DFT (PBE) gives an antimony substitutional on germanium (Sb_Ge) in alpha-cristobalite GeO2 in P41212, No. 92 (1 in 8) a ΔE_sub of 2.7 eV.

SevenNet-l3i5 (machine-learned potential) predicts that Mg substituting for In (site 2 of 2) in In2GaP3 in P3m1 (1 in 8) has a ΔE_sub of -0.5 eV.

r2SCAN meta-GGA gives a strontium substitutional on yttrium (Sr_Y) in CaCu5-type YNi5 (1 in 6) (remark: doubtful: it includes the strain energy of another functional's geometry) a ΔE_sub of 2.0 eV.

DFT (PBEsol) gives an arsenic substitutional on silicon (As_Si) (site 2 of 2) in SnGe5Si2 in P3m1, No. 156 (1 in 8) a ΔE_sub of 0.3 eV.

PET-OMat-S (machine-learned potential) gives Rb substituting for K in KO4Br in I41/a (1 in 4) a ΔE_sub of 0.0 eV.

DFT (PBEsol) gives a lead substitutional on tantalum (Pb_Ta) in TaNbC2 in P3m1, No. 156 (1 in 9) a ΔE_sub of 4.3 eV.

DFT (PBE) gives a titanium substitutional on vanadium (Ti_V) in VO in R-3m, No. 166 (1 in 16) a ΔE_sub of -0.8 eV.

PW91 predicts that an antimony substitutional on arsenic (Sb_As) (next to 3 As, 2 Hf and 3 Mo) in HfMoAs4 in Cm, No. 8 (1 in 24) (remark: doubtful: it includes the strain energy of another functional's geometry) has a ΔE_sub of 0.6 eV.